First-principles data

ScOs3B4 (Cmcm, orthorhombic), r²SCAN meta-GGA geometry, axes labelled b, c, a from longest to shortest; LAK + Boltzmann transport with a constant mean free path (remark: the same calculation in r2SCAN missed its lab check; the mean Hall coefficient's sign depends on the scattering that is assumed; so anisotropic that a polycrystal's value can lie far from the mean; numerically unsure, as it hardly conducts in one direction); ordinary Hall coefficient R_0 at 295 K in a weak field parallel to a (negative for electron-like carriers): 15.5 ×10⁻¹⁰ m³/C; low-field Hall coefficient R_0 for H ∥ b at T = 295 K: -1.48 ×10⁻¹⁰ m³/C; ordinary weak-field Hall coefficient at 295 K with the field along the c axis (negative for electron-like carriers): 5.74 ×10⁻¹⁰ m³/C; low-field ordinary Hall constant at 295 K, averaged over field directions (positive if hole-like): 6.59 ×10⁻¹⁰ m³/C
CaAu4Cd2 (I4/mmm), r2SCAN structure; PBEsol + Boltzmann transport with a constant mean free path (remark: the same calculation in r2SCAN missed its lab check; a component's sign depends on the scattering that is assumed); ordinary Hall coefficient R_0 at 295 K in a weak field parallel to a (negative for electron-like carriers): -0.575 ×10⁻¹⁰ m³/C; ordinary weak-field Hall coefficient at 295 K with the field along the c axis (negative for electron-like carriers): 1.43 ×10⁻¹⁰ m³/C; low-field ordinary Hall constant at 295 K, averaged over field directions (positive if hole-like): 0.092 ×10⁻¹⁰ m³/C
ZrCu2Zn (Fm-3m, cubic), structure optimized with r2SCAN; r2SCAN + Boltzmann transport with a constant mean free path (remark: this method missed its lab check); weak-field ordinary Hall coefficient at 295 K: 3.45 ×10⁻¹⁰ m³/C
SrAu2Sn2 (P4/nmm, tetragonal), structure optimized with r2SCAN; r2SCAN + SOC + Boltzmann transport with a constant mean free path (remark: the same calculation in r2SCAN missed its lab check); ordinary Hall coefficient R_0 at 295 K in a weak field parallel to a (negative for electron-like carriers): 4.63 ×10⁻¹⁰ m³/C; ordinary weak-field Hall coefficient at 295 K with the field along the c axis (negative for electron-like carriers): -1.99 ×10⁻¹⁰ m³/C; low-field ordinary Hall constant at 295 K, averaged over field directions (positive if hole-like): 2.42 ×10⁻¹⁰ m³/C
La2C2Cl (C2/c, monoclinic), r²SCAN geometry, b < c < a setting; LAK + Boltzmann transport with a constant mean free path (remark: the same calculation in r2SCAN missed its lab check; the mean Hall coefficient's sign depends on the scattering that is assumed; so anisotropic that a polycrystal's value can lie far from the mean; numerically unsure, as it hardly conducts in one direction); low-field ordinary Hall constant at 295 K, averaged over field directions (positive if hole-like): 15.8 ×10⁻¹⁰ m³/C
NiAs-type NbS, structure optimized with r2SCAN; LAK + Boltzmann transport with a constant mean free path (remark: the same calculation in r2SCAN missed its lab check; the lattice has imaginary phonons at 295 K in one or more functionals); ordinary Hall coefficient R_0 at 295 K in a weak field parallel to a (negative for electron-like carriers): -1.91 ×10⁻¹⁰ m³/C; ordinary weak-field Hall coefficient at 295 K with the field along the c axis (negative for electron-like carriers): -0.229 ×10⁻¹⁰ m³/C; low-field ordinary Hall constant at 295 K, averaged over field directions (positive if hole-like): -1.35 ×10⁻¹⁰ m³/C
ScNiGa2 (Cmcm, orthorhombic), r²SCAN meta-GGA geometry, axes labelled b, c, a from longest to shortest; r2SCAN + SOC + Boltzmann transport with a constant mean free path (remark: the same calculation in r2SCAN missed its lab check); ordinary Hall coefficient R_0 at 295 K in a weak field parallel to a (negative for electron-like carriers): 1.28 ×10⁻¹⁰ m³/C; low-field Hall coefficient R_0 for H ∥ b at T = 295 K: 6.07 ×10⁻¹⁰ m³/C; ordinary weak-field Hall coefficient at 295 K with the field along the c axis (negative for electron-like carriers): 2.66 ×10⁻¹⁰ m³/C; low-field ordinary Hall constant at 295 K, averaged over field directions (positive if hole-like): 3.33 ×10⁻¹⁰ m³/C
A15 V3As (Pm-3n, cubic), structure optimized with r2SCAN; PBEsol + Boltzmann transport with a constant relaxation time (remark: the same calculation in r2SCAN missed its lab check on Hall coefficients for a constant mean free path); weak-field ordinary Hall coefficient at 295 K: 4.24 ×10⁻¹⁰ m³/C